1. YAuZn2 in Cmcm: r2SCAN interband ε<sub>2</sub> at 0.5 eV 67, interband ε<sub>2</sub> at 0.75 eV 37, interband ε<sub>2</sub> at 1 eV 30, interband ε<sub>2</sub> at 1.25 eV 25, interband ε<sub>2</sub> at 1.5 eV 19, interband ε<sub>2</sub> at 2 eV 14
2. Y4ZnSeS2 in P2/m: r2SCAN interband ε<sub>2</sub> at 3 eV 5.2, interband ε<sub>2</sub> at 5 eV 4.8
3. NiZn<sub>3</sub> in Pm-3m, No. 221: r2SCAN interband ε<sub>2</sub> at 3 eV 20, interband ε<sub>2</sub> at 5 eV 8.0
4. RhIrIn<sub>2</sub> in Fm-3m, No. 225: r2SCAN interband ε<sub>2</sub> at 0.5 eV 29, interband ε<sub>2</sub> at 0.75 eV 25, interband ε<sub>2</sub> at 1 eV 22, interband ε<sub>2</sub> at 1.25 eV 19, interband ε<sub>2</sub> at 1.5 eV 17, interband ε<sub>2</sub> at 2 eV 16
5. MgAg6Zn12 in R-3m: r2SCAN interband ε<sub>2</sub> at 3 eV 11, interband ε<sub>2</sub> at 5 eV 2.5
6. Nb<sub>2</sub>V<sub>3</sub>Mo<sub>6</sub> in C2/m, No. 12: r2SCAN interband ε<sub>2</sub> at 3 eV 22, interband ε<sub>2</sub> at 5 eV 17
7. Sc<sub>2</sub>PtAu in Pmc2<sub>1</sub>, No. 26: r2SCAN interband ε<sub>2</sub> at 3 eV 11, interband ε<sub>2</sub> at 5 eV 8.7
8. Nb<sub>5</sub>Au<sub>2</sub> in I4/mmm, No. 139: r2SCAN interband ε<sub>2</sub> at 3 eV 20, interband ε<sub>2</sub> at 5 eV 13
9. Sc<sub>2</sub>Ni<sub>2</sub>Cu in Immm, No. 71: r2SCAN interband ε<sub>2</sub> at 0.5 eV 76, interband ε<sub>2</sub> at 0.75 eV 45, interband ε<sub>2</sub> at 1 eV 33, interband ε<sub>2</sub> at 1.25 eV 25, interband ε<sub>2</sub> at 1.5 eV 22, interband ε<sub>2</sub> at 2 eV 21
10. BaPdZnSi<sub>2</sub> in I-4m2, No. 119: r2SCAN interband ε<sub>2</sub> at 3 eV 12, interband ε<sub>2</sub> at 5 eV 6.4
11. Pt3Sn2Sb in Cmcm: r2SCAN interband ε<sub>2</sub> at 3 eV 8.0, interband ε<sub>2</sub> at 5 eV 9.0
12. ZrIrGa in P-62m: r2SCAN interband ε<sub>2</sub> at 0.5 eV 80, interband ε<sub>2</sub> at 0.75 eV 36, interband ε<sub>2</sub> at 1 eV 19, interband ε<sub>2</sub> at 1.25 eV 12, interband ε<sub>2</sub> at 1.5 eV 8.8, interband ε<sub>2</sub> at 2 eV 17
13. HfMn3Rh4 in Im-3m: r2SCAN interband ε<sub>2</sub> at 0.5 eV 33, interband ε<sub>2</sub> at 0.75 eV 17, interband ε<sub>2</sub> at 1 eV 19, interband ε<sub>2</sub> at 1.25 eV 42, interband ε<sub>2</sub> at 1.5 eV 31, interband ε<sub>2</sub> at 2 eV 16
14. Ti6O2N in P-31m: r2SCAN interband ε<sub>2</sub> at 3 eV 16, interband ε<sub>2</sub> at 5 eV 6.7
15. ordered Hf<sub>0.5</sub>Ti<sub>0.5</sub>W<sub>2</sub> in F-43m, No. 216: r2SCAN interband ε<sub>2</sub> at 0.5 eV 13, interband ε<sub>2</sub> at 0.75 eV 17, interband ε<sub>2</sub> at 1 eV 32, interband ε<sub>2</sub> at 1.25 eV 35, interband ε<sub>2</sub> at 1.5 eV 33, interband ε<sub>2</sub> at 2 eV 35
16. La2MgNi3Sn4 in P-4m2: r2SCAN interband ε<sub>2</sub> at 3 eV 11, interband ε<sub>2</sub> at 5 eV 8.5